DFT results

## La$_{4}$S$_{2}$TeSeH$_{4}$ in C2/m, no. 12
PBEsol results
lowest ω$_{opt}$(Γ) (< 0 if imaginary): 82.50 cm⁻¹
direction-averaged optical dielectric constant: 8.570
zero-frequency electronic refractive index (directional average): 2.928

## RuIn$_{3}$ in P4$_{2}$/mnm, no. 136, +1.6% uniaxial strain parallel to [110]
MACE-MPA-0 (machine-learned potential) results
lowest ω$_{opt}$(Γ) (< 0 if imaginary): 47.98 cm⁻¹

## Sc$_{6}$NiRu$_{2}$Ir$_{3}$ in C2/m, no. 12, under uniaxial strain of +3% in the [010] direction, other dimensions fixed
r2SCAN results
lowest ω$_{opt}$(Γ) (< 0 if imaginary): 101.6 cm⁻¹

## InAl$_{2}$PAs$_{2}$ in Immm, no. 71, lattice parameters set to GaAl$_{2}$PAs$_{2}$ values
HSE06 results
lowest ω$_{opt}$(Γ) (< 0 if imaginary): 87.85 cm⁻¹